Simulation summary

Si dangling bond back-bonded to three Si atoms near the HfO2/Si(001) interface, 0.6 Å into the Si from interface 1, the upper (001) face of Si against HfO2, Fermi level at the VBM of Si, against H2 molecules | HISS (remark: one site in one model; not checked against measurements) | formation energy of the charge state 0 defect from the hydrogen-passivated site: 1.10 eV | formation energy of the charge state -1 defect from the hydrogen-passivated site: 2.28 eV
the reaction Si3H8* → SiH3SiH2* + SiH3* on Si-terminated hexagonal MoSi2(10-11) | harmonic transition-state theory on rev-vdW-DF2 (remark: this method missed its lab check on barriers; a bond is so stretched that an adsorbate may be little more than its pieces; a lower path, on which other bonds change too, may exist; further bonds break past the saddle) | lg(k_rev/s⁻¹) at 300 °C, site-normalised, unit coverages: -7.7
SiO2 on the polar planes of Al0.25Ga0.75N, N atom (bonded to 1 Al at 1.88 Å and 3 Ga at 1.91 to 2.03 Å; 0.8 Å into the Al0.25Ga0.75N from the interface at the N face (000-1) of Al0.25Ga0.75N) in a stack | HSE06 ΔSCF (remark: atoms' shifts narrowly missed their lab check; one small model of the interface) | nitrogen 1s binding energy minus its average over the interior of the Al0.25Ga0.75N: -0.03 eV
the aqueous equilibrium [Ca(NH3)(H2O)7]²⁺ ⇌ [Ca(NH3)(OH)(H2O)5]⁺ + H2O + H⁺ | PBE0-D3(BJ)/SMD//B3LYP-D4 with 12 explicit outer waters (remark: the same calculation in ωB97M-V/SMD missed its lab check; the method's mean absolute error on like measurements is 2.2 log units) | ionisation constant pKa at 25 °C: 9.1
C54 TiGe2 (Fddd), r2SCAN structure, axes a < b < c | r2SCAN + Boltzmann transport with a constant relaxation time (remark: this method missed its lab check on Hall coefficients for a constant mean free path; the mean Hall coefficient's sign depends on the scattering that is assumed) | ordinary low-field Hall coefficient RH for B ∥ a at 295 K (negative for electrons): -0.838 ×10⁻¹⁰ m³/C | low-field ordinary Hall constant at 295 K for a field applied along the b direction (positive if hole-like): -1.27 ×10⁻¹⁰ m³/C | initial slope dρ_H/dB of the ordinary Hall resistivity at 295 K for B ∥ c (negative if electron-like): -1.23 ×10⁻¹⁰ m³/C | direction-averaged ordinary low-field Hall coefficient RH at 295 K (negative for electrons): -1.11 ×10⁻¹⁰ m³/C
Ge–Ge bond oxidation in GeH(GeH3)F-GeH3 (a germanium cluster model) by H2O2 in aqueous solution, 3 more waters included explicitly, 1 mol dm⁻³ etchant, oxidation proceeds stepwise | r2SCAN-D4/SMD//B3LYP-D4 (remark: this method missed its lab check; the change with temperature is unreliable; ωB97M-V's barriers for Ge and SiGe are far above those from measured etch rates) | log10 of the Eyring rate constant per bond (s⁻¹) at 80 °C and 1 M etchant: -1.4
La-doped wurtzite GaN with La on 16.7% of cation sites, zero pressure, one Ga40La8N48 SQS | r2SCAN+rVV10 (remark: not checked against measurements) | k_t²: 2.2 %
adlayer of Cp on Al/Co-terminated CoAl(110), surface cell area 1.6 nm² | rev-vdW-DF2 (remark: not checked against measurements; lies above a mixture of thinner and denser layers in rev-vdW-DF2) | adlayer formation energy per adsorbate at 3.8/nm², with gaseous CH4 and H2 as reference states: 5.00 eV
bare TiN(100) slab, bis(ethylcyclopentadienyl)ruthenium adsorbed on a full inhibitor layer of dichlorodimethylsilane (bound by SiMe2Cl2 → SiC2H6Cl* + Cl*; 1.7 per nm²), less one molecule per cell,, 1.78 nm² supercell | optB88-vdW//r2SCAN+rVV10 (remark: not checked against measurements) | adsorption energy of the intact molecule, negative when bound: -1.50 eV
bare W(110) slab, reaction Hf(NEtMe)4 → C12H31HfN4* + H* (by C-H scission; Hf(NEtMe)4 = tetrakis(ethylmethylamido)hafnium) at a full inhibitor layer of bis(dimethylamino)dimethylsilane (bound by SiMe2(NMe2)2 → SiC4H12N* + C2H6N*; 1.3 per nm²), at a gas pressure of 10 Pa, in a 1.48 nm² simulation cell | transition-state theory on r2SCAN+rVV10 (remark: not checked against measurements; a product has no bond to the surface, and might desorb; an unconfirmed saddle; with estimated vibrations) | log10 of the reverse rate constant in s⁻¹ at 250 °C: 4.4
amorphous In-Ga oxide (In:Ga = 1:2), Ga atom (bonded to 5 O at 1.86 to 2.06 Å) (the higher in coupling of 2 such), defect-free, quenched sample 1 | LAK on r2SCAN geometries (remark: such values missed their lab check; a learned potential made the glass) | ⁷¹Ga quadrupole coupling constant (C_Q): -16.4 MHz
gas-phase dissociation Bi(OtBu)⁺ → Bi⁺ + OtBu | ωB97M-V//ωB97X-D3(BJ) (remark: not checked against measurements; an atom's spin-orbit lowering may be too small) | E_diss at 0 K: 2.22 eV
pristine β-Si3N4(0001), surface N atom (bonded to 2 Si, and to Al of the adsorbate; 0.4 Å below the adsorbate-free surface's top heavy atom; one of 3 alike) beside reacted AlCl3 (split into Al (on N) and 3 × Cl (on Si)), areal coverage of 0.67 per square nanometer | PBEsol ΔSCF on r2SCAN+rVV10 geometries (remark: its lab check passed, but had no case like this; the surface is metastable, as it has a lower form; other products may be lower) | N 1s binding energy (referenced to the vacuum level of the adsorbate-free surface, calibrated to one measured line): 402.67 eV | N 1s chemical shift referenced to the substrate's own N 1s line: -0.15 eV
single tin atom substituted into the molybdenum lattice 1.4 Å beneath the (100) face | r2SCAN+rVV10 on rescaled rev-vdW-DF2 geometries (remark: the same calculation in rev-vdW-DF2 missed its lab check on pure metals) | substitution energy E_sub (Sn from solid α-Sn, Mo to solid Mo): 0.43 eV | energy change on moving the impurity to this site from an equivalent site 4.6 Å below the surface: -0.53 eV
a-Ta2O5 (4.7 OH nm⁻²) with coadsorbed MoCl4* + Cl* from MoCl5 (one surface O abstracted by Mo in the relaxed structure), reaction MoOCl4* + H2 → MoHCl4(OH)*, 1.27 nm² supercell | r2SCAN+rVV10 (remark: not checked against measurements; one patch of a glass that a learned potential made; the precursor's own reaction is doubtful; the reference surface relaxed to a lower form; the slab has a lower form) | reaction energy to the adsorbed products, relative to the separated reactants: 0.81 eV
gaseous SnCl2(NEtMe), name: dichloro(ethylmethylamido)tin | ωB97M-V//ωB97X-D3(BJ) (remark: the ion is at best metastable) | E(cation, optimized) − E(cation, neutral geometry): -0.98 eV
monolayer of MoS2, one impact of a neutral 35 eV Ar atom, incident along the normal, aimed at a point 0.1 Å from the middle of the widest gap between the top atoms, on a line that passes 1.73 Å from S at the top and 1.87 Å from S at the top, slab at 0 K | r2SCAN molecular dynamics (remark: one trajectory, not a mean) | r_min(projectile–Mo) over the trajectory: 1.98 angstrom | r_min(projectile–S) over the trajectory: 1.94 angstrom | energy of the most energetic S recoil in the target: 2.13 eV | energy of the most energetic Mo recoil in the target: 1.86 eV
gaseous hexafluorobutadiene (C4F6), C atom (bonded to 2 C and F; one of 2 alike), isolated molecule | RPBE ΔSCF on r2SCAN+rVV10 geometries | C 1s binding energy (referenced to the vacuum level, calibrated to one measured line): 293.85 eV | C 1s core-level shift with respect to C bound to 4 H atoms in gaseous CH4: 3.01 eV
a free-standing (111) film of 5 cation layers cut from polar orthorhombic (Pca21) HfO2, polar axis c, 1×2 cell, with 1 × (O²⁻ added on the positive face and O²⁻ taken off on the negative face) per 90 Å² cell | r2SCAN+rVV10 (remark: not checked against measurements) | mean QTAIM charge of the cations in cation plane 1 from the surface at the positive end of the polarization: 2.63 e | mean QTAIM charge of the cations in cation plane 2 from the surface at the positive end of the polarization: 2.66 e | mean QTAIM charge of the cations in cation plane 3 from the surface at the positive end of the polarization: 2.67 e | mean QTAIM charge of the cations in cation plane 4 from the surface at the positive end of the polarization: 2.67 e | mean QTAIM charge of the cations in cation plane 5 from the surface at the positive end of the polarization: 2.63 e
Al(CH3)* + H* → Al* + CH4* on the Ru(10-11) surface | RPBE//rev-vdW-DF2 (remark: this method puts whole depositions too far uphill) | reaction energy with each species adsorbed separately: 0.58 eV
mono-H-terminated Si(111), one H per top-layer Si, etch step (*Si)SiH2(OH) → *Si(OH) + SiH2(g) (SiH2 leaving), 1.15 nm² surface cell | RPBE//r2SCAN+rVV10 (remark: r2SCAN+rVV10 missed its lab check on barriers; a structure isn't fully relaxed; the products lie above the transition state; the saddle covers only part of the step) | overall barrier including desorption (largest rise from any state to a later one): 2.50 eV
glassy InGaZnO4, In atom (bonded to 6 O; 3.09 Å from the defect) at an O vacancy holding one H (charge -1; as H on metal; the missing O was bonded to 3 In and 1 Zn; nearest metals Zn at 1.6 Å, In at 1.9 Å, In at 2.4 Å, In at 2.4 Å and Ga at 3.5 Å) | r²SCAN (remark: such values missed their lab check, which had only other elements; a learned potential made the glass; metals trap two of the electrons, and in HSE06 such forms are almost never as stable as charge +1) | ¹¹⁵In quadrupolar coupling constant C_Q: 279 MHz | quadrupolar asymmetry parameter ηQ: 0.77
solid Au(CNtBu)(CF3) (CF3 has SMILES F[C-](F)F), molecular crystal in P21/c with Z = 8 in the primitive cell, ordered approximant of a disordered structure | PBE0-D4//rev-vdW-DF2 (remark: the same calculation in rev-vdW-DF2 missed its lab check on differences between like compounds; the crystal's structure is less sure, from a coarse mesh) | ΔE_sub (static, no vibrations): 103.5 kJ/mol | enthalpy of sublimation at 298 K, estimated as the static sublimation energy minus 2RT: 98.5 kJ/mol | D4 dispersion correction to the static sublimation energy: 73.9 kJ/mol
clean Ru(0001) surface versus an a-SiO2 surface with 4.1 OH groups per nm², initial uptake of pentakis(dimethylamido)tantalum after the inhibitor aniline (100 Pa; a full layer wherever it stays), precursor supplied at 10 Pa | transition-state theory on r2SCAN+rVV10 (no better than guessing on published processes) (remark: this method missed its lab check on sticking probabilities; first steps on ideal surfaces, not a film's selectivity; one patch of a glass that a learned potential made; the slab has a lower form; this approach missed its lab check on selectivity; uptake on Ru(0001) may be too high) | lg of the substrate-to-substrate uptake rate ratio, Ru(0001) divided by SiO2, T = 150 °C: -3.9 | lg of the substrate-to-substrate uptake rate ratio, Ru(0001) divided by SiO2, T = 250 °C: -5.1 | lg of the substrate-to-substrate uptake rate ratio, Ru(0001) divided by SiO2, T = 350 °C: -5.9